Simulation summary

## Rb₂PdGeO₄ (space group #84)
DFT-r2SCAN results
density: 4.97 g/cm3
energy relative to competing phases: 99 meV/atom
atomization energy per atom: 4.05 eV atom⁻¹

## LuTh2SiC (space group Cmcm)
DFT-r2SCAN results
density: 9.97 g/cm3
energy relative to competing phases: 68 meV/atom
atomization energy per atom: 6.21 eV atom⁻¹
electronic DOS g(EF): 0.78 per eV per atom

## MoSb₂Te (space group #2)
DFT-r2SCAN results
density: 7.14 g/cm3
energy relative to competing phases: 0 meV/atom
atomization energy per atom: 3.39 eV atom⁻¹
electronic DOS g(EF): 0.16 per eV per atom

## InMoO₄ (space group #164)
DFT-r2SCAN results
density: 4.19 g/cm3
energy relative to competing phases: 101 meV/atom
atomization energy per atom: 5.12 eV atom⁻¹

## RuPt₂Sb₂As₂Te₂ (space group #61)
r²SCAN+rVV10 results
density: 10.05 g/cm3
energy relative to competing phases: 52 meV/atom
atomization energy per atom: 4.40 eV atom⁻¹

## Mg₁₅AlTe₁₆ (space group #12)
DFT-r2SCAN results
density: 3.71 g/cm3
energy relative to competing phases: 37 meV/atom
atomization energy per atom: 3.04 eV atom⁻¹

## Ba₄Bi₆O₁₉ (space group #197)
DFT-r2SCAN results
density: 7.24 g/cm3
energy relative to competing phases: 11 meV/atom
atomization energy per atom: 4.23 eV atom⁻¹

## Cs2AgVSe4 (space group Fddd)
r²SCAN+rVV10 results
density: 4.70 g/cm3
energy relative to competing phases: 13 meV/atom
atomization energy per atom: 3.59 eV atom⁻¹